Relaxed structures from a DFT study of these cases:
- a 2-atom Ag cluster on bare RuAl(110)
- a single Ag adatom on bare RuAl(110)
- a 3-atom Ag cluster on bare RuAl(110)
- a 4-atom Ag cluster on bare RuAl(110)
- a 5-atom Ag cluster on bare RuAl(110)
- a 6-atom Ag cluster on bare RuAl(110)

They can include metastable forms and reference structures, such as a clean host or a free molecule. Learned potentials proposed many of the starting structures, and made any amorphous part.

A slab (AgAl32Ru32), relaxed in PBEsol with the first 32 atoms held:
65
Lattice="11.9071 0 0 -5.9535 8.4196 0 0 0 24.8" pbc="T T F"
Al 1.488 0 2
Al 4.465 0 2
Al 7.442 0 2
Al 10.419 0 2
Ru 0 2.105 2
Ru 2.977 2.105 2
Ru 5.954 2.105 2
Ru 8.93 2.105 2
Al -1.488 4.21 2
Al 1.488 4.21 2
Al 4.465 4.21 2
Al 7.442 4.21 2
Ru -2.977 6.315 2
Ru 0 6.315 2
Ru 2.977 6.315 2
Ru 5.954 6.315 2
Ru 0 0 4.105
Ru 2.977 0 4.105
Ru 5.954 0 4.105
Ru 8.93 0 4.105
Al -1.488 2.105 4.105
Al 1.488 2.105 4.105
Al 4.465 2.105 4.105
Al 7.442 2.105 4.105
Ru -2.977 4.21 4.105
Ru 0 4.21 4.105
Ru 2.977 4.21 4.105
Ru 5.954 4.21 4.105
Al -4.465 6.315 4.105
Al -1.488 6.315 4.105
Al 1.488 6.315 4.105
Al 4.465 6.315 4.105
Al 1.488 0 6.179
Al 4.463 0 6.17
Al 7.442 0 6.199
Al 10.421 0 6.17
Ru 0.003 2.106 6.188
Ru 2.974 2.106 6.188
Ru 5.954 2.105 6.196
Ru 8.93 2.105 6.196
Al -1.489 4.21 6.183
Al 1.489 4.213 6.188
Al 4.465 4.21 6.182
Al 7.442 4.207 6.188
Ru -2.98 6.314 6.188
Ru 0.001 6.314 6.196
Ru 2.976 6.315 6.196
Ru 5.957 6.314 6.188
Ru 2.979 0 8.252
Ru 5.925 0.001 8.282
Ru 8.959 0.001 8.282
Ru 11.905 0.001 8.252
Al -1.487 2.105 8.302
Al 1.489 2.101 8.303
Al 4.464 2.103 8.302
Al 7.442 2.096 8.334
Ru -2.973 4.213 8.262
Ru -0.005 4.206 8.263
Ru 2.983 4.206 8.262
Ru 5.948 4.213 8.263
Al -4.466 6.319 8.303
Al -1.49 6.315 8.303
Al 1.489 6.322 8.333
Al 4.467 6.316 8.302
Ag 1.488 8.378 10.456

A slab (AgAl32Ru32), relaxed in PBEsol with the first 32 atoms held:
65
Lattice="11.9071 0 0 -5.9535 8.4196 0 0 0 24.8" pbc="T T F"
Al 1.488 0 2
Al 4.465 0 2
Al 7.442 0 2
Al 10.419 0 2
Ru 0 2.105 2
Ru 2.977 2.105 2
Ru 5.954 2.105 2
Ru 8.93 2.105 2
Al -1.488 4.21 2
Al 1.488 4.21 2
Al 4.465 4.21 2
Al 7.442 4.21 2
Ru -2.977 6.315 2
Ru 0 6.315 2
Ru 2.977 6.315 2
Ru 5.954 6.315 2
Ru 0 0 4.105
Ru 2.977 0 4.105
Ru 5.954 0 4.105
Ru 8.93 0 4.105
Al -1.488 2.105 4.105
Al 1.488 2.105 4.105
Al 4.465 2.105 4.105
Al 7.442 2.105 4.105
Ru -2.977 4.21 4.105
Ru 0 4.21 4.105
Ru 2.977 4.21 4.105
Ru 5.954 4.21 4.105
Al -4.465 6.315 4.105
Al -1.488 6.315 4.105
Al 1.488 6.315 4.105
Al 4.465 6.315 4.105
Al 1.488 0.002 6.184
Al 4.465 0 6.184
Al 10.419 0 6.184
Ru 0.001 2.104 6.196
Ru 2.976 2.104 6.196
Ru 5.957 2.104 6.188
Ru 8.927 2.104 6.189
Al -1.489 4.21 6.167
Al 1.488 4.209 6.2
Al 4.466 4.21 6.167
Al 7.442 4.21 6.182
Ru -2.979 6.315 6.189
Ru 0.001 6.315 6.197
Ru 2.976 6.315 6.197
Ru 5.956 6.315 6.189
Al 1.488 8.417 6.185
Ru 5.956 0.007 8.262
Ru 8.928 0.008 8.262
Al 1.489 2.118 8.333
Al 4.464 2.099 8.302
Al 7.441 2.119 8.304
Al 10.421 2.098 8.302
Ru -2.963 4.209 8.251
Ru -0.032 4.206 8.283
Ru 3.009 4.207 8.283
Ru 5.94 4.209 8.251
Al -1.487 6.321 8.303
Al 1.488 6.308 8.331
Al 4.464 6.322 8.303
Al 7.442 6.3 8.305
Ru -5.949 8.415 8.261
Ru -2.981 8.415 8.261
Ag 1.489 4.354 10.452

A slab (AgAl32Ru32, net moment 0.6 μB), relaxed in r2SCAN+rVV10 with the first 32 atoms held:
65
Lattice="11.9071 0 0 -5.9535 8.4196 0 0 0 24.8" pbc="T T F"
Al 1.488 0 2
Al 4.465 0 2
Al 7.442 0 2
Al 10.419 0 2
Ru 0 2.105 2
Ru 2.977 2.105 2
Ru 5.954 2.105 2
Ru 8.93 2.105 2
Al -1.488 4.21 2
Al 1.488 4.21 2
Al 4.465 4.21 2
Al 7.442 4.21 2
Ru -2.977 6.315 2
Ru 0 6.315 2
Ru 2.977 6.315 2
Ru 5.954 6.315 2
Ru 0 0 4.105
Ru 2.977 0 4.105
Ru 5.954 0 4.105
Ru 8.93 0 4.105
Al -1.488 2.105 4.105
Al 1.488 2.105 4.105
Al 4.465 2.105 4.105
Al 7.442 2.105 4.105
Ru -2.977 4.21 4.105
Ru 0 4.21 4.105
Ru 2.977 4.21 4.105
Ru 5.954 4.21 4.105
Al -4.465 6.315 4.105
Al -1.488 6.315 4.105
Al 1.488 6.315 4.105
Al 4.465 6.315 4.105
Al 1.488 0.002 6.189
Al 4.465 0 6.189
Al 10.419 0 6.189
Ru 0.001 2.104 6.201
Ru 2.976 2.104 6.201
Ru 5.956 2.103 6.194
Ru 8.928 2.103 6.194
Al -1.491 4.21 6.17
Al 1.488 4.21 6.201
Al 4.468 4.21 6.17
Al 7.442 4.21 6.186
Ru -2.979 6.316 6.195
Ru 0.001 6.315 6.202
Ru 2.976 6.315 6.202
Ru 5.956 6.316 6.195
Al 1.488 8.417 6.19
Ru 5.956 0.008 8.291
Ru 8.928 0.008 8.291
Al 1.489 2.121 8.317
Al 4.463 2.098 8.286
Al 7.442 2.121 8.289
Al 10.421 2.098 8.286
Ru -2.96 4.209 8.282
Ru -0.032 4.207 8.31
Ru 3.009 4.207 8.31
Ru 5.937 4.21 8.281
Al -1.488 6.322 8.286
Al 1.488 6.306 8.315
Al 4.464 6.323 8.286
Al 7.442 6.298 8.289
Ru -5.948 8.415 8.291
Ru -2.982 8.415 8.291
Ag 1.489 4.366 10.494

A slab (AgAl32Ru32), relaxed in RPBE with the first 32 atoms held:
65
Lattice="11.9071 0 0 -5.9535 8.4196 0 0 0 24.8" pbc="T T F"
Al 1.488 0 2
Al 4.465 0 2
Al 7.442 0 2
Al 10.419 0 2
Ru 0 2.105 2
Ru 2.977 2.105 2
Ru 5.954 2.105 2
Ru 8.93 2.105 2
Al -1.488 4.21 2
Al 1.488 4.21 2
Al 4.465 4.21 2
Al 7.442 4.21 2
Ru -2.977 6.315 2
Ru 0 6.315 2
Ru 2.977 6.315 2
Ru 5.954 6.315 2
Ru 0 0 4.105
Ru 2.977 0 4.105
Ru 5.954 0 4.105
Ru 8.93 0 4.105
Al -1.488 2.105 4.105
Al 1.488 2.105 4.105
Al 4.465 2.105 4.105
Al 7.442 2.105 4.105
Ru -2.977 4.21 4.105
Ru 0 4.21 4.105
Ru 2.977 4.21 4.105
Ru 5.954 4.21 4.105
Al -4.465 6.315 4.105
Al -1.488 6.315 4.105
Al 1.488 6.315 4.105
Al 4.465 6.315 4.105
Al 1.488 0.001 6.241
Al 4.465 0 6.241
Al 10.419 0 6.241
Ru 0.001 2.104 6.248
Ru 2.976 2.104 6.247
Ru 5.956 2.105 6.24
Ru 8.928 2.105 6.24
Al -1.487 4.21 6.227
Al 4.464 4.21 6.226
Al 7.442 4.21 6.237
Ru -2.979 6.315 6.24
Ru 0.001 6.315 6.249
Ru 2.976 6.315 6.249
Ru 5.956 6.315 6.24
Al 1.488 8.418 6.242
Al 1.488 4.21 6.261
Ru 5.955 0.008 8.383
Ru 8.928 0.008 8.383
Al -1.486 2.099 8.401
Al 1.489 2.118 8.432
Al 4.463 2.1 8.4
Al 7.442 2.119 8.403
Ru -2.965 4.209 8.37
Ru -0.025 4.208 8.415
Ru 3.002 4.208 8.415
Ru 5.941 4.21 8.37
Al -1.487 6.321 8.402
Al 1.488 6.308 8.433
Al 4.464 6.322 8.401
Al 7.442 6.301 8.403
Ru -5.949 8.415 8.383
Ru -2.981 8.415 8.382
Ag 1.489 4.369 10.687

A slab (Ag2Al32Ru32), relaxed in PBEsol with the first 32 atoms held:
66
Lattice="11.9071 0 0 -5.9535 8.4196 0 0 0 24.8" pbc="T T F"
Al 1.488 0 2
Al 4.465 0 2
Al 7.442 0 2
Al 10.419 0 2
Ru 0 2.105 2
Ru 2.977 2.105 2
Ru 5.954 2.105 2
Ru 8.93 2.105 2
Al -1.488 4.21 2
Al 1.488 4.21 2
Al 4.465 4.21 2
Al 7.442 4.21 2
Ru -2.977 6.315 2
Ru 0 6.315 2
Ru 2.977 6.315 2
Ru 5.954 6.315 2
Ru 0 0 4.105
Ru 2.977 0 4.105
Ru 5.954 0 4.105
Ru 8.93 0 4.105
Al -1.488 2.105 4.105
Al 1.488 2.105 4.105
Al 4.465 2.105 4.105
Al 7.442 2.105 4.105
Ru -2.977 4.21 4.105
Ru 0 4.21 4.105
Ru 2.977 4.21 4.105
Ru 5.954 4.21 4.105
Al -4.465 6.315 4.105
Al -1.488 6.315 4.105
Al 1.488 6.315 4.105
Al 4.465 6.315 4.105
Al 1.488 0.003 6.182
Al 4.466 0.003 6.182
Ru -0.005 2.103 6.194
Ru 2.977 2.107 6.202
Ru 5.959 2.103 6.194
Ru 8.93 2.101 6.187
Al -1.494 4.21 6.169
Al 1.484 4.208 6.187
Al 4.469 4.208 6.186
Al 7.448 4.21 6.169
Ru -2.977 6.318 6.189
Ru -0.005 6.314 6.195
Ru 2.977 6.31 6.203
Ru 5.959 6.314 6.194
Al 1.488 8.414 6.182
Al 4.466 8.414 6.182
Ru -2.976 4.21 8.246
Ru 0.002 0.005 8.26
Ru 5.953 0.004 8.259
Ru 8.93 0.013 8.254
Al -1.49 2.109 8.306
Al 1.482 2.113 8.324
Al 4.472 2.112 8.325
Al 7.444 2.11 8.306
Ru -0.032 4.21 8.267
Ru 2.978 4.192 8.301
Ru 5.984 4.21 8.267
Al -4.461 6.315 8.309
Al -1.492 6.316 8.309
Al 1.483 6.319 8.318
Al 4.47 6.32 8.318
Ru -2.977 8.416 8.255
Ag 1.548 4.472 10.485
Ag 4.408 4.473 10.486

A slab (Ag2Al32Ru32), relaxed in PBEsol with the first 32 atoms held:
66
Lattice="11.9071 0 0 -5.9535 8.4196 0 0 0 24.8" pbc="T T F"
Al 1.488 0 2
Al 4.465 0 2
Al 7.442 0 2
Al 10.419 0 2
Ru 0 2.105 2
Ru 2.977 2.105 2
Ru 5.954 2.105 2
Ru 8.93 2.105 2
Al -1.488 4.21 2
Al 1.488 4.21 2
Al 4.465 4.21 2
Al 7.442 4.21 2
Ru -2.977 6.315 2
Ru 0 6.315 2
Ru 2.977 6.315 2
Ru 5.954 6.315 2
Ru 0 0 4.105
Ru 2.977 0 4.105
Ru 5.954 0 4.105
Ru 8.93 0 4.105
Al -1.488 2.105 4.105
Al 1.488 2.105 4.105
Al 4.465 2.105 4.105
Al 7.442 2.105 4.105
Ru -2.977 4.21 4.105
Ru 0 4.21 4.105
Ru 2.977 4.21 4.105
Ru 5.954 4.21 4.105
Al -4.465 6.315 4.105
Al -1.488 6.315 4.105
Al 1.488 6.315 4.105
Al 4.465 6.315 4.105
Al 1.484 0.001 6.186
Al 4.47 0.001 6.184
Al 7.449 0 6.167
Al 10.411 0 6.166
Ru -0.006 2.106 6.194
Ru 2.977 2.103 6.201
Ru 5.96 2.106 6.194
Ru 8.93 2.11 6.186
Al -1.487 4.215 6.183
Al 1.487 4.206 6.182
Al 4.466 4.206 6.182
Al 7.441 4.215 6.182
Ru -2.977 6.318 6.203
Ru 0.006 6.315 6.195
Ru 2.977 6.31 6.188
Ru 5.948 6.316 6.195
Ru 8.932 -0.001 8.246
Ru 2.979 0.012 8.299
Ru 5.989 0 8.265
Ru 11.868 0.001 8.265
Al 1.479 2.095 8.325
Al 4.475 2.097 8.324
Al 7.447 2.102 8.306
Al 10.413 2.106 8.306
Ru 0.002 4.206 8.263
Ru 2.976 4.208 8.257
Ru 5.954 4.207 8.262
Ru 8.928 4.203 8.256
Al -1.481 6.314 8.323
Al 1.494 6.313 8.308
Al 4.46 6.31 8.308
Al 7.434 6.319 8.323
Ag -1.544 8.234 10.487
Ag -4.409 8.256 10.485

A slab (Ag2Al32Ru32), relaxed in PBEsol with the first 32 atoms held:
66
Lattice="11.9071 0 0 -5.9535 8.4196 0 0 0 24.8" pbc="T T F"
Al 1.488 0 2
Al 4.465 0 2
Al 7.442 0 2
Al 10.419 0 2
Ru 0 2.105 2
Ru 2.977 2.105 2
Ru 5.954 2.105 2
Ru 8.93 2.105 2
Al -1.488 4.21 2
Al 1.488 4.21 2
Al 4.465 4.21 2
Al 7.442 4.21 2
Ru -2.977 6.315 2
Ru 0 6.315 2
Ru 2.977 6.315 2
Ru 5.954 6.315 2
Ru 0 0 4.105
Ru 2.977 0 4.105
Ru 5.954 0 4.105
Ru 8.93 0 4.105
Al -1.488 2.105 4.105
Al 1.488 2.105 4.105
Al 4.465 2.105 4.105
Al 7.442 2.105 4.105
Ru -2.977 4.21 4.105
Ru 0 4.21 4.105
Ru 2.977 4.21 4.105
Ru 5.954 4.21 4.105
Al -4.465 6.315 4.105
Al -1.488 6.315 4.105
Al 1.488 6.315 4.105
Al 4.465 6.315 4.105
Al 4.465 0 6.189
Ru 0 2.1 6.196
Ru 2.98 2.107 6.185
Ru 5.951 2.107 6.185
Ru 8.931 2.101 6.196
Al -1.488 4.205 6.179
Al 1.488 4.209 6.19
Al 4.466 4.213 6.179
Al 7.442 4.209 6.19
Ru -2.973 6.311 6.186
Ru -0.004 6.312 6.186
Ru 2.978 6.316 6.199
Ru 5.953 6.316 6.199
Al -4.457 8.418 6.165
Al 1.481 8.418 6.164
Al 4.465 8.418 6.205
Ru 0.065 0.012 8.282
Ru 8.866 0.012 8.28
Al 1.499 2.136 8.296
Al 4.465 2.08 8.298
Al 7.433 2.135 8.296
Al 10.418 2.073 8.329
Ru -2.955 4.21 8.263
Ru -0.022 4.21 8.264
Ru 2.999 4.211 8.263
Ru 5.932 4.21 8.264
Al -1.488 6.337 8.302
Al 1.48 6.286 8.293
Al 4.466 6.346 8.332
Al 7.449 6.285 8.293
Ru -2.999 8.417 8.257
Ru 0.023 8.417 8.256
Ag 4.468 8.252 10.417
Ag 4.622 7.036 12.667

A slab (Ag2Al32Ru32), relaxed in PBEsol with the first 32 atoms held:
66
Lattice="11.9071 0 0 -5.9535 8.4196 0 0 0 24.8" pbc="T T F"
Al 1.488 0 2
Al 4.465 0 2
Al 7.442 0 2
Al 10.419 0 2
Ru 0 2.105 2
Ru 2.977 2.105 2
Ru 5.954 2.105 2
Ru 8.93 2.105 2
Al -1.488 4.21 2
Al 1.488 4.21 2
Al 4.465 4.21 2
Al 7.442 4.21 2
Ru -2.977 6.315 2
Ru 0 6.315 2
Ru 2.977 6.315 2
Ru 5.954 6.315 2
Ru 0 0 4.105
Ru 2.977 0 4.105
Ru 5.954 0 4.105
Ru 8.93 0 4.105
Al -1.488 2.105 4.105
Al 1.488 2.105 4.105
Al 4.465 2.105 4.105
Al 7.442 2.105 4.105
Ru -2.977 4.21 4.105
Ru 0 4.21 4.105
Ru 2.977 4.21 4.105
Ru 5.954 4.21 4.105
Al -4.465 6.315 4.105
Al -1.488 6.315 4.105
Al 1.488 6.315 4.105
Al 4.465 6.315 4.105
Al 4.464 -0.001 6.193
Ru 0.002 2.102 6.185
Ru 2.957 2.106 6.173
Ru 5.953 2.101 6.195
Ru 8.948 2.105 6.174
Al -1.483 4.213 6.171
Al 1.484 4.212 6.175
Al 4.47 4.205 6.196
Al 7.438 4.206 6.207
Ru -2.976 6.312 6.198
Ru 0.002 6.316 6.194
Ru 2.975 6.31 6.194
Ru 5.954 6.308 6.201
Al -4.466 8.412 6.184
Al 1.489 8.418 6.2
Al 4.465 8.412 6.173
Al 4.373 2.115 8.25
Ru 11.888 0.006 8.256
Ru 5.942 0.056 8.299
Al -1.481 2.119 8.293
Al 1.473 2.104 8.298
Al 7.545 2.093 8.253
Ru -2.929 4.237 8.283
Ru -0.002 4.224 8.252
Ru 2.933 4.231 8.258
Ru 5.954 4.168 8.333
Al 4.487 6.267 8.311
Al 7.422 6.311 8.315
Al -1.469 6.354 8.308
Al 1.466 6.358 8.308
Ru -2.998 8.411 8.27
Ru 3.024 8.392 8.268
Ag 5.971 2.193 10.289
Ag 7.454 4.576 10.503

A slab (Ag2Al32Ru32, net moment 0.5 μB), relaxed in r2SCAN+rVV10 with the first 32 atoms held:
66
Lattice="11.9071 0 0 -5.9535 8.4196 0 0 0 24.8" pbc="T T F"
Al 1.488 0 2
Al 4.465 0 2
Al 7.442 0 2
Al 10.419 0 2
Ru 0 2.105 2
Ru 2.977 2.105 2
Ru 5.954 2.105 2
Ru 8.93 2.105 2
Al -1.488 4.21 2
Al 1.488 4.21 2
Al 4.465 4.21 2
Al 7.442 4.21 2
Ru -2.977 6.315 2
Ru 0 6.315 2
Ru 2.977 6.315 2
Ru 5.954 6.315 2
Ru 0 0 4.105
Ru 2.977 0 4.105
Ru 5.954 0 4.105
Ru 8.93 0 4.105
Al -1.488 2.105 4.105
Al 1.488 2.105 4.105
Al 4.465 2.105 4.105
Al 7.442 2.105 4.105
Ru -2.977 4.21 4.105
Ru 0 4.21 4.105
Ru 2.977 4.21 4.105
Ru 5.954 4.21 4.105
Al -4.465 6.315 4.105
Al -1.488 6.315 4.105
Al 1.488 6.315 4.105
Al 4.465 6.315 4.105
Al 1.483 0.001 6.187
Al 4.471 0.001 6.186
Al 7.45 0 6.17
Al 10.411 0 6.169
Ru -0.006 2.107 6.198
Ru 2.977 2.103 6.206
Ru 5.96 2.107 6.197
Ru 8.93 2.11 6.193
Al -1.487 4.215 6.189
Al 1.487 4.206 6.188
Al 4.466 4.206 6.188
Al 7.441 4.215 6.188
Ru -2.977 6.318 6.208
Ru 0.006 6.314 6.199
Ru 2.977 6.31 6.194
Ru 5.948 6.314 6.199
Ru 2.979 0.011 8.332
Ru 5.99 0 8.293
Ru 8.932 0 8.28
Ru 11.868 0.001 8.293
Al 1.48 2.093 8.306
Al 4.474 2.095 8.306
Al 7.445 2.103 8.29
Al 10.415 2.106 8.29
Ru 0.002 4.207 8.291
Ru 2.976 4.209 8.286
Ru 5.954 4.207 8.291
Ru 8.929 4.202 8.286
Al -1.481 6.317 8.304
Al 1.494 6.313 8.293
Al 4.46 6.311 8.292
Al 7.434 6.32 8.304
Ag -4.419 8.241 10.533
Ag -1.534 8.22 10.534

A slab (Ag2Al32Ru32), relaxed in RPBE with the first 32 atoms held:
66
Lattice="11.9071 0 0 -5.9535 8.4196 0 0 0 24.8" pbc="T T F"
Al 1.488 0 2
Al 4.465 0 2
Al 7.442 0 2
Al 10.419 0 2
Ru 0 2.105 2
Ru 2.977 2.105 2
Ru 5.954 2.105 2
Ru 8.93 2.105 2
Al -1.488 4.21 2
Al 1.488 4.21 2
Al 4.465 4.21 2
Al 7.442 4.21 2
Ru -2.977 6.315 2
Ru 0 6.315 2
Ru 2.977 6.315 2
Ru 5.954 6.315 2
Ru 0 0 4.105
Ru 2.977 0 4.105
Ru 5.954 0 4.105
Ru 8.93 0 4.105
Al -1.488 2.105 4.105
Al 1.488 2.105 4.105
Al 4.465 2.105 4.105
Al 7.442 2.105 4.105
Ru -2.977 4.21 4.105
Ru 0 4.21 4.105
Ru 2.977 4.21 4.105
Ru 5.954 4.21 4.105
Al -4.465 6.315 4.105
Al -1.488 6.315 4.105
Al 1.488 6.315 4.105
Al 4.465 6.315 4.105
Al 1.491 0.001 6.249
Al 4.463 0.001 6.248
Al 7.448 0 6.222
Al 10.413 0 6.221
Ru -0.004 2.104 6.245
Ru 5.958 2.104 6.245
Ru 8.93 2.11 6.237
Al -1.486 4.215 6.24
Al 1.487 4.206 6.24
Al 4.467 4.206 6.24
Al 7.44 4.215 6.24
Ru 0.004 6.317 6.247
Ru 2.977 6.311 6.238
Ru 5.949 6.317 6.246
Ru 2.977 2.103 6.255
Ru -2.977 6.317 6.257
Ru 5.986 0 8.381
Ru 8.931 0 8.363
Ru 11.873 0 8.381
Al 1.482 2.094 8.425
Al 4.473 2.096 8.424
Al 7.446 2.104 8.403
Al 10.414 2.107 8.403
Ru 0.002 4.207 8.383
Ru 2.976 4.208 8.375
Ru 5.953 4.207 8.383
Ru 8.929 4.205 8.375
Al -1.482 6.317 8.425
Al 1.495 6.312 8.405
Al 4.459 6.311 8.405
Al 7.435 6.32 8.423
Ru 2.979 0.008 8.463
Ag -4.45 8.235 10.723
Ag -1.501 8.222 10.725

A slab (Ag2Al32Ru32, net moment 0.3 μB), relaxed in r2SCAN+rVV10 with the first 32 atoms held:
66
Lattice="11.9071 0 0 -5.9535 8.4196 0 0 0 24.8" pbc="T T F"
Al 1.488 0 2
Al 4.465 0 2
Al 7.442 0 2
Al 10.419 0 2
Ru 0 2.105 2
Ru 2.977 2.105 2
Ru 5.954 2.105 2
Ru 8.93 2.105 2
Al -1.488 4.21 2
Al 1.488 4.21 2
Al 4.465 4.21 2
Al 7.442 4.21 2
Ru -2.977 6.315 2
Ru 0 6.315 2
Ru 2.977 6.315 2
Ru 5.954 6.315 2
Ru 0 0 4.105
Ru 2.977 0 4.105
Ru 5.954 0 4.105
Ru 8.93 0 4.105
Al -1.488 2.105 4.105
Al 1.488 2.105 4.105
Al 4.465 2.105 4.105
Al 7.442 2.105 4.105
Ru -2.977 4.21 4.105
Ru 0 4.21 4.105
Ru 2.977 4.21 4.105
Ru 5.954 4.21 4.105
Al -4.465 6.315 4.105
Al -1.488 6.315 4.105
Al 1.488 6.315 4.105
Al 4.465 6.315 4.105
Al 1.497 0 6.179
Al 4.467 0.001 6.188
Al 7.429 0.001 6.177
Al 10.421 0 6.2
Ru 0.001 2.103 6.199
Ru 2.98 2.108 6.19
Ru 5.95 2.111 6.189
Ru 8.93 2.102 6.198
Al -1.489 4.204 6.194
Al 1.489 4.209 6.191
Al 4.463 4.215 6.193
Al 7.444 4.21 6.19
Ru -2.971 6.312 6.189
Ru -0.005 6.31 6.19
Ru 2.976 6.317 6.201
Ru 5.954 6.314 6.2
Ru 0.042 0.009 8.307
Ru 8.888 0.011 8.299
Al 1.499 2.11 8.28
Al 4.465 2.104 8.283
Al 7.43 2.111 8.278
Al 10.42 2.087 8.308
Ru 0.002 4.21 8.292
Ru 2.977 4.213 8.297
Ru 5.953 4.211 8.289
Ru 8.93 4.208 8.293
Al -4.452 6.307 8.272
Al -1.488 6.311 8.288
Al 1.478 6.309 8.277
Al 4.464 6.334 8.307
Ru -2.973 8.416 8.284
Ru -0.004 8.416 8.286
Ag 4.463 8.257 10.473
Ag 4.587 6.929 12.676

A slab (Ag2Al32Ru32), relaxed in RPBE with the first 32 atoms held:
66
Lattice="11.9071 0 0 -5.9535 8.4196 0 0 0 24.8" pbc="T T F"
Al 1.488 0 2
Al 4.465 0 2
Al 7.442 0 2
Al 10.419 0 2
Ru 0 2.105 2
Ru 2.977 2.105 2
Ru 5.954 2.105 2
Ru 8.93 2.105 2
Al -1.488 4.21 2
Al 1.488 4.21 2
Al 4.465 4.21 2
Al 7.442 4.21 2
Ru -2.977 6.315 2
Ru 0 6.315 2
Ru 2.977 6.315 2
Ru 5.954 6.315 2
Ru 0 0 4.105
Ru 2.977 0 4.105
Ru 5.954 0 4.105
Ru 8.93 0 4.105
Al -1.488 2.105 4.105
Al 1.488 2.105 4.105
Al 4.465 2.105 4.105
Al 7.442 2.105 4.105
Ru -2.977 4.21 4.105
Ru 0 4.21 4.105
Ru 2.977 4.21 4.105
Ru 5.954 4.21 4.105
Al -4.465 6.315 4.105
Al -1.488 6.315 4.105
Al 1.488 6.315 4.105
Al 4.465 6.315 4.105
Al 1.488 -0.001 6.233
Al 4.467 0 6.241
Al 7.437 0 6.229
Ru -0.001 2.103 6.247
Ru 2.979 2.104 6.237
Ru 5.952 2.107 6.237
Ru 8.931 2.102 6.246
Al -1.489 4.207 6.24
Al 1.49 4.209 6.244
Al 4.464 4.212 6.241
Al 7.443 4.21 6.244
Ru -2.973 6.314 6.237
Ru -0.002 6.312 6.237
Ru 2.977 6.316 6.248
Ru 5.952 6.315 6.248
Al 10.422 -0.001 6.263
Ru 0.037 0.003 8.424
Ru 2.97 0 8.374
Ru 5.963 -0.001 8.379
Ru 8.892 0.002 8.405
Al 1.494 2.118 8.394
Al 4.465 2.096 8.397
Al 7.435 2.118 8.394
Al 10.418 2.083 8.425
Ru -2.967 4.208 8.385
Ru -0.01 4.21 8.382
Ru 2.985 4.21 8.387
Ru 5.945 4.211 8.385
Al -1.488 6.323 8.399
Al 1.481 6.302 8.394
Al 4.465 6.334 8.426
Al 7.449 6.302 8.39
Ag 4.489 8.232 10.697
Ag 5.123 8.134 13.29

A slab (Ag3Al32Ru32), relaxed in PBEsol with the first 32 atoms held:
67
Lattice="11.9071 0 0 -5.9535 8.4196 0 0 0 24.8" pbc="T T F"
Al 1.488 0 2
Al 4.465 0 2
Al 7.442 0 2
Al 10.419 0 2
Ru 0 2.105 2
Ru 2.977 2.105 2
Ru 5.954 2.105 2
Ru 8.93 2.105 2
Al -1.488 4.21 2
Al 1.488 4.21 2
Al 4.465 4.21 2
Al 7.442 4.21 2
Ru -2.977 6.315 2
Ru 0 6.315 2
Ru 2.977 6.315 2
Ru 5.954 6.315 2
Ru 0 0 4.105
Ru 2.977 0 4.105
Ru 5.954 0 4.105
Ru 8.93 0 4.105
Al -1.488 2.105 4.105
Al 1.488 2.105 4.105
Al 4.465 2.105 4.105
Al 7.442 2.105 4.105
Ru -2.977 4.21 4.105
Ru 0 4.21 4.105
Ru 2.977 4.21 4.105
Ru 5.954 4.21 4.105
Al -4.465 6.315 4.105
Al -1.488 6.315 4.105
Al 1.488 6.315 4.105
Al 4.465 6.315 4.105
Al 4.476 0.003 6.166
Al 7.431 0.003 6.167
Ru 0 2.092 6.206
Ru 2.982 2.102 6.198
Ru 5.954 2.11 6.19
Ru 8.925 2.102 6.198
Al -1.488 4.199 6.179
Al 1.487 4.199 6.179
Al 4.465 4.212 6.194
Al 7.443 4.211 6.194
Ru -2.954 6.314 6.176
Ru 0 6.307 6.185
Ru 2.954 6.314 6.176
Ru 5.954 6.316 6.199
Al -4.462 8.415 6.204
Al 4.462 8.415 6.204
Ru 3.046 0.03 8.275
Ru 5.953 0.011 8.251
Ru 8.862 0.029 8.275
Al 1.479 2.09 8.31
Al 4.495 2.15 8.312
Al 7.412 2.149 8.312
Al 10.428 2.09 8.31
Ru -2.949 4.195 8.269
Ru 0 4.218 8.254
Ru 2.949 4.195 8.269
Ru 5.954 4.271 8.295
Al -4.36 6.318 8.255
Al -1.476 6.318 8.302
Al 1.476 6.318 8.302
Al 4.36 6.317 8.254
Ru 5.954 8.372 8.34
Ag 5.952 6.334 10.298
Ag 1.453 0.349 10.519
Ag 10.455 0.352 10.519

A slab (Ag3Al32Ru32), relaxed in PBEsol with the first 32 atoms held:
67
Lattice="11.9071 0 0 -5.9535 8.4196 0 0 0 24.8" pbc="T T F"
Al 1.488 0 2
Al 4.465 0 2
Al 7.442 0 2
Al 10.419 0 2
Ru 0 2.105 2
Ru 2.977 2.105 2
Ru 5.954 2.105 2
Ru 8.93 2.105 2
Al -1.488 4.21 2
Al 1.488 4.21 2
Al 4.465 4.21 2
Al 7.442 4.21 2
Ru -2.977 6.315 2
Ru 0 6.315 2
Ru 2.977 6.315 2
Ru 5.954 6.315 2
Ru 0 0 4.105
Ru 2.977 0 4.105
Ru 5.954 0 4.105
Ru 8.93 0 4.105
Al -1.488 2.105 4.105
Al 1.488 2.105 4.105
Al 4.465 2.105 4.105
Al 7.442 2.105 4.105
Ru -2.977 4.21 4.105
Ru 0 4.21 4.105
Ru 2.977 4.21 4.105
Ru 5.954 4.21 4.105
Al -4.465 6.315 4.105
Al -1.488 6.315 4.105
Al 1.488 6.315 4.105
Al 4.465 6.315 4.105
Al 1.488 0 6.155
Al 10.433 0 6.184
Ru 0.002 2.108 6.199
Ru 2.974 2.107 6.199
Ru 5.948 2.099 6.205
Ru 8.935 2.1 6.204
Al -1.489 4.208 6.177
Al 1.488 4.215 6.18
Al 4.466 4.208 6.176
Al 7.442 4.202 6.179
Ru -2.979 6.311 6.197
Ru -0.006 6.316 6.203
Ru 2.983 6.316 6.204
Ru 5.956 6.311 6.198
Al -1.503 8.418 6.184
Al 1.489 8.417 6.165
Ru 5.949 4.216 8.25
Ru 0.048 0.003 8.272
Ru 2.929 0.003 8.273
Al -1.479 2.105 8.331
Al 1.488 2.13 8.32
Al 4.455 2.105 8.331
Al 7.442 2.113 8.322
Ru -2.973 4.218 8.253
Ru -0.007 4.222 8.253
Ru 2.984 4.221 8.25
Al -1.503 6.335 8.336
Al 1.49 6.316 8.328
Al 4.48 6.333 8.338
Al 7.44 6.304 8.317
Ru 0 8.405 8.265
Ru 2.979 8.407 8.266
Ag 4.566 0.282 10.469
Ag 7.443 0.254 10.496
Ag 10.32 0.281 10.469
